Calculated properties

According to PBEsol, LiScO2 (space group I41/amd) has a conduction-band effective mass of 0.68 mₑ. At the PBE level, HfSSe (space group P3m1, trigonal) shows a calculated electronic band gap of 0.55 eV. At the revTPSS level, Mg$_4$N$_8$Si$_2$SnZr (space group P1, triclinic) shows a conduction-band effective mass of 0.32 mₑ. According to r2SCAN+D3(BJ), orthorhombic SiSe2 (space group Ibam) (-1.5% biaxial strain in the (100) plane) has a calculated electronic band gap of 2.02 eV. When unstrained SiSe2 (phase not stated) is measured, the band gap is 2.4 eV.